N5 Nb1 Ti4 in R-3m, rhombohedral, ε_[0001] = +1.5%, uniaxial; DFT-LDA; volume: 9 Å3/atom
L1₁-ordered PtCu, ε_[0001] = -2%, uniaxial; MEAM (force field); volume: 14 Å3/atom
ScYN2 in P3m1; PET-MAD-S 1.6 (machine-learned potential); volume: 15 Å3/atom
Al1 In4 P2 Sb3 in Imm2, orthorhombic, (001) biaxial strain, ε = -0.5%; MACE-MPA-0 (machine-learned potential); volume: 30 Å3/atom
perovskite YCrO3, (100) biaxial strain, ε = -1%; DFT (r2SCAN) (remark: not the ground state); volume: 11 Å3/atom
Al1 N2 Y1 in Cm, monoclinic, ordered Pm structure with 50% unlike-atom pairs; DFT (PBE); volume: 14 Å3/atom
RuNi4Si10 in Immm; PET-OMat-S (machine-learned potential); volume: 14 Å3/atom
As3 Ga1 In1 Sc1 in I4mm, tetragonal; DFT (PBE); volume: 22 Å3/atom